orthorhombic AlSiP$_3$(001) surface in Pnma, 9.1 Å film by SOGGA → surface energy 0.86 J/m2
Hf4AuSnN2 in P-6m2, (11-20) surface, 6.5 Å film by PBEsol → surface energy 1.89 J/m2
tetragonal CaIrNiP$_2$(100) surface in I-4m2, 9.9 Å film by PET-OMat-S (machine-learned potential) → surface energy 0.87 J/m2
CaCoNi2Ga4 in R-3m, (11-20) surface, 8.0 Å film by HSE12s (remark: doubtful: it includes the strain energy of another functional's geometry) → surface energy 1.23 J/m2
rhombohedral Co$_4$PtNi$_3$(11-20) surface in R3m, 5.1 Å film by r2SCAN → surface energy 2.26 J/m2
Ag2Cu5 in R-3m, (0001) surface, 14.8 Å film by vdW-DF2 (remark: doubtful: it includes the strain energy of another functional's geometry) → surface energy 0.38 J/m2
tetragonal CaCo$_2$Sn$_2$(100) surface in I4/mmm, 4.2 Å film by PET-OMat-S (machine-learned potential) → surface energy 0.77 J/m2
orthorhombic Pu(100) surface in Fddd, 9.6 Å film by SevenNet-l3i5 (machine-learned potential) → surface energy 1.17 J/m2
rhombohedral Sc$_4$Pd$_2$AuIn(11-20) surface in R-3m, 9.5 Å film by HSE06 (remark: doubtful: it includes the strain energy of another functional's geometry) → surface energy 1.15 J/m2
trigonal TlPtAsO$_6$(11-20) surface in P312, 7.6 Å film by HSE06 → surface energy 1.44 J/m2
rhombohedral CoPt$_2$Cu(11-20) surface in R3m, 4.0 Å film by HSE06 (remark: doubtful: it includes the strain energy of another functional's geometry) → surface energy 1.79 J/m2
monoclinic La$_3$Co$_2$Ge$_4$(010) surface in C2/m, 4.2 Å film by HISS (remark: doubtful: it includes the strain energy of another functional's geometry) → surface energy 1.16 J/m2
rhombohedral Ta$_6$Zn$_7$(10-11) surface in R-3m, 8.5 Å film by HSE06 (remark: doubtful: it includes the strain energy of another functional's geometry) → surface energy 2.56 J/m2
ScAgTe2O8 in Cmmm, (100) surface, 10.1 Å film by PBEsol → surface energy 1.40 J/m2
Ta8Pt in Fmmm, (001) surface, 13.6 Å film by r2SCAN → surface energy 2.95 J/m2
orthorhombic ZrNb$_2$C$_2$(100) surface in Immm, 8.1 Å film by r2SCAN → surface energy 3.27 J/m2
PdNiIn2 in Fm-3m, (110) surface, 4.5 Å film by r2SCAN → surface energy 0.95 J/m2
V3B3C in Cmcm, (001) surface, 7.4 Å film by r2SCAN → surface energy 3.60 J/m2
orthorhombic Ni$_5$Ga$_6$(001) surface in Immm, 17.8 Å film by vdW-DF-C09 (remark: doubtful: it includes the strain energy of another functional's geometry) → surface energy 1.58 J/m2
triclinic Ta$_2$Mo$_9$(001) surface in P-1, 13.6 Å film by HISS+SOC (remark: doubtful: it includes the strain energy of another functional's geometry) → surface energy 4.03 J/m2
orthorhombic Li$_2$ZnGeO$_4$(110) surface in Pmn2$_1$, 8.2 Å film by MACE-MPA-0 (machine-learned potential) → surface energy 0.70 J/m2
cubic ScRh$_3$(311) surface in Pm-3m, 4.7 Å film by r2SCAN+rVV10 → surface energy 2.65 J/m2
monoclinic KHgS(001) surface in C2/m, 14.2 Å film by r2SCAN → surface energy 0.20 J/m2
Sc2RhPd in P4/mmm, (110) surface, 9.0 Å film by HSE06 (remark: doubtful: it includes the strain energy of another functional's geometry) → surface energy 1.44 J/m2